Calculated properties

Within vdW-DF-C09, alpha-quartz silicon(IV) oxide (space group #154) (remark: doubtful) is found to have an orientationally averaged effective hole mass (harmonic average) of 3.640 m_e. Within MACE-MPA-0 (machine-learned potential), Pt7W (space group #225) (remark: without LO-TO splitting) is found to have a top zone-centre optical mode of 185 cm-1. Within MGGAC, As4Se2S3 (space group C2/c) (-2.4% uniaxial strain along [100]) (remark: doubtful) is found to have an orientationally averaged effective hole mass (harmonic average) of 0.517 m_e. Within DFT (r2SCAN), MoSrPO2 (space group #123) is found to have a ρ of 5.225 g/cm^3, a nearest-neighbor distance averaged over all atoms of 2.261 Å, a lattice constant a of 4.030 Å, a lattice parameter c of 4.823 Å and a mean distance between the phosphorus site and the 2 closest atoms of 2.412 Å. Mn2LaSiGeC (space group #99) was studied in HISS, where its magnetic moment equals 1.1 μ_B/atom. Within r2SCAN+D3(BJ), PtSnTi2S8 (space group #10) is found to have a lattice constant a of 6.061 Å, a cell parameter along the b axis of 3.507 Å, a lattice parameter c of 11.40 Å, a ρ of 4.564 g/cm^3, a nearest-neighbor distance averaged over all atoms of 2.434 Å and an angle β between the conventional lattice vectors a and c of 91.13 deg. Within DFT-PBEsol, Mn2LaBaS5 (space group #123) (under biaxial strain of -0.75% in the (001) plane) is found to have a magnetic moment of 0.9 μ_B/atom. HfSiGe2 (space group #38) was studied in WC, where its mean atomic volume equals 22 A^3/atom. Within HSE06+D3, antimony(III) oxychloride (space group #129) (fixed SbOBr cell) is found to have an onset energy of strong light absorption (abs. coeff. 10/μm) of 4.386 eV, a R(589 nm) of 15.88 %, a refractive index at 589 nm of 2.325, an extinction coefficient κ (λ = 589 nm) of 0.000, a refractive index at 193 nm of 2.715 and an extinction coefficient κ (λ = 193 nm) of 1.499. ordered PtSSe0.5Te0.5 (space group #8) was studied in r2SCAN+rVV10, where its mean atomic volume equals 20 A^3/atom. VTiCr2N4 (space group #8) was studied in DFT (r2SCAN) (remark: doubtful), where its mean atomic volume equals 9 A^3/atom. ZnNi2Pd (space group #123) was studied in PET-OMat-S (machine-learned potential), where its bulk modulus equals 162 GPa. Within PET-OMAD-S (machine-learned potential), SnPb4Se5 (space group #166) is found to have a formation enthalpy of -0.5 eV/atom. Within WC, Ca2RuPtO6 (space group C2/m) is found to have a density of electronic states g(E) within roughly 0.2 eV on either side of the Fermi level of 0.336 states/eV per atom, a spin polarization near the Fermi level of -24.73 % and a largest atomic spin magnetic moment of 1.325 μ_B. ordered NaInS1.5Te0.5 (space group #5) (fixed Ag2In2S3Te cell) was studied in hybrid DFT (HSE06), where its theoretical VBM–CBM gap equals 2.9 eV. RhIrCaO6 (space group #162) was studied in SOGGA, where its mean atomic volume equals 13 A^3/atom.